Calculated properties

| compound | space group | system | functional | remark | isotropic ²⁹Si hyperfine coupling a [MHz] | axial ²⁹Si hyperfine coupling b (A∥ = a + 2b) [MHz] |
|---|---|---|---|---|---|---|
| diamond cubic silicon | Fd-3m, no. 227 | interstitial yttrium atom, charge +1, spin 1, about C3v symmetry, nucleus: Si with 4 Si at 2.31 to 2.55 Å and 1 Y at 2.57 Å, 2.57 Å from the atom with the most spin, mean of 3 alike | PBEsol on HSE06 geometries | the ground state is unsure; the isotropic part lacks core polarization | -35.8 | -0.73 |
| 4H-silicon carbide | P63mc, no. 186 | silicon interstitial, 4H polytype, charge -1, spin 1/2, about C1 symmetry, nucleus: Si with 4 C at 1.88 to 1.92 Å, 2.91 Å from the atom with the most spin | PBEsol on HSE06 geometries | this charge is never the stable one; the isotropic part lacks core polarization | -9.02 | -1.42 |
| alpha-quartz SiO2 | P3221 | F on O's site next to interstitial H, charge +1, spin 1/2, about C1 symmetry, nucleus: Si with 3 O at 1.57 to 1.59 Å and 1 F at 1.79 Å, 1.98 Å from the atom with the most spin | r²SCAN on HSE06 geometries | this charge is never the stable one; the isotropic part lacks core polarization | 21.8 | -2.71 |
| beta-silicon nitride | - | complex of aluminum at the silicon position and an interstitial oxygen atom, charge 0, spin 1/2, about C1 symmetry, nucleus: Si with 4 N at 1.70 to 1.78 Å, 2.43 Å from the atom with the most spin | HSE06 hybrid DFT | the isotropic part lacks core polarization | 2.72 | -0.61 |